Computed values

Ge [Fd-3m], Al on Ge's site at the 90° Shockley partial, Burgers vector 1/6⟨112⟩, line along ⟨110⟩, glide plane (111), core structure: glide set, with the single-period reconstruction, one defect per 16.1 Å of line by HSE06 on r2SCAN geometries (remark: the same calculation in r2SCAN missed its lab check in Si; an electronic state is unsure) → defect–dislocation binding energy for q = -1, positive for attraction 0.32 eV